DFT results

DFT-PBEsol run on LaAuSi (P63/mmc), Cu substituting for Au, 12.5% Cu finished: electronic DOS in a window of about ±0.4 eV centered on the Fermi energy = 0.604 states/eV per atom
sX-LDA run on B2 RhAl finished: electronic DOS in a window of about ±0.4 eV centered on the Fermi energy = 0.248 states/eV per atom
DFT (r2SCAN) run on C11b Cr2Al (I4/mmm), Y substituting for Cr, 1 in 18 finished: electronic DOS in a window of about ±0.4 eV centered on the Fermi energy = 0.744 states/eV per atom
TM run on CoAg (P-3m1) finished: electronic DOS in a window of about ±0.4 eV centered on the Fermi energy = 0.739 states/eV per atom, spin polarisation near the Fermi level = -59.64 %, maximum site-projected spin moment = 1.802 μB
mBEEF run on Fe3Ni (R-3m) finished: electronic DOS in a window of about ±0.4 eV centered on the Fermi energy = 0.657 states/eV per atom, spin polarisation near the Fermi level = -56.09 %, maximum site-projected spin moment = 2.776 μB
DFT (r2SCAN) run on Au2Cu2SnSb (I4mm), neutral Au vacancy (next to 1 Au, 4 Cu, 4 Sb and 1 Sn), 30-atom cell finished: electronic DOS in a window of about ±0.4 eV centered on the Fermi energy = 0.330 states/eV per atom
r2SCAN+rVV10 run on Hf2TiNi (P4/mmm), Nb substituting for Hf, 1 in 16 finished: electronic DOS in a window of about ±0.4 eV centered on the Fermi energy = 0.966 states/eV per atom
r2SCAN+rVV10 run on HfZr2PtAu2Al3 (Amm2), In substituting for Au, 1 in 8 finished: electronic DOS in a window of about ±0.4 eV centered on the Fermi energy = 0.335 states/eV per atom
AM05 run on La2BiO2 (I4/mmm), chlorine-for-oxygen substitution, 1 out of 10 (remark: doubtful: the average over energy may be far from the value at the Fermi level itself, and can even change the other way) finished: electronic DOS in a window of about ±0.4 eV centered on the Fermi energy = 0.159 states/eV per atom
DFT-PBEsol run on SrRu2Ge2 (I4/mmm), aluminum-for-germanium substitution, 1 out of 10 finished: electronic DOS in a window of about ±0.4 eV centered on the Fermi energy = 0.542 states/eV per atom
vdW-DF-cx run on Zr3Fe2Cu2P4 (P-3m1), Hf substituting for Zr (next to 6 Cu and 6 P), 1 in 9 finished: electronic DOS in a window of about ±0.4 eV centered on the Fermi energy = 0.491 states/eV per atom
DFT (r2SCAN) run on ordered Pt3Ge1.5Si0.5 (C2/m), neutral germanium on the platinum site (next to 3 Ge, 5 Pt and 2 Si), calculated in a cell of 30 atoms finished: electronic DOS in a window of about ±0.4 eV centered on the Fermi energy = 0.323 states/eV per atom
hybrid DFT (HSE06) run on tetragonal SrCuO2 finished: electronic DOS in a window of about ±0.4 eV centered on the Fermi energy = 0.143 states/eV per atom
hybrid DFT (HSE06) run on Ba2AuSb (P4/mmm), strontium-for-barium substitution, 6.25% Sr substitution finished: electronic DOS in a window of about ±0.4 eV centered on the Fermi energy = 0.271 states/eV per atom
HSE12s run on ScZrAl (I4mm), Hf substituting for Zr, 1 in 9 finished: electronic DOS in a window of about ±0.4 eV centered on the Fermi energy = 0.584 states/eV per atom
DFT-PBEsol run on Sc2CoAl8 (P4/mmm), Ti substituting for Sc, 1 in 8 finished: electronic DOS in a window of about ±0.4 eV centered on the Fermi energy = 0.342 states/eV per atom
r2SCAN+rVV10 run on In2B2Sb3As (Cm) finished: electronic DOS in a window of about ±0.4 eV centered on the Fermi energy = 0.166 states/eV per atom
DFT-PBEsol run on ZrCr2Al4 (I4/mmm), neutral zirconium on the aluminum site, calculated in a cell of 28 atoms finished: electronic DOS in a window of about ±0.4 eV centered on the Fermi energy = 0.739 states/eV per atom
r2SCAN+SOC run on Hf2Ta2V3C7 (R3m), Ti substituting for V (site 3 of 3), 16.7% Ti finished: electronic DOS in a window of about ±0.4 eV centered on the Fermi energy = 0.337 states/eV per atom
PBEsol+SOC run on Ti2VSe6 (C2/m) finished: electronic DOS in a window of about ±0.4 eV centered on the Fermi energy = 0.512 states/eV per atom, maximum site-projected spin moment = 0.940 μB, maximum on-site orbital magnetic moment (absolute value) = 0.016 μB
DFT (LDA) run on Zr4ZnO2 (P21/m), neutral Zn interstitial, 28-atom cell finished: electronic DOS in a window of about ±0.4 eV centered on the Fermi energy = 0.534 states/eV per atom
r2SCAN+rVV10 run on Co2AlSi2 (P-3m1), chromium-for-aluminum substitution, 1 out of 6 finished: electronic DOS in a window of about ±0.4 eV centered on the Fermi energy = 0.411 states/eV per atom, spin polarisation near the Fermi level = 15.72 %, cell spin magnetic moment = 3.112 μB, maximum site-projected spin moment = 2.661 μB
AM05 run on Sc8P3S4O (R-3m), iodine-for-sulfur substitution (site 1 of 2), 1 out of 8 finished: electronic DOS in a window of about ±0.4 eV centered on the Fermi energy = 0.435 states/eV per atom
DFT-PBEsol run on Ba2Au4AgGa3 (P-4m2), lithium-for-gallium substitution (4-fold site), 1 out of 12 finished: electronic DOS in a window of about ±0.4 eV centered on the Fermi energy = 0.481 states/eV per atom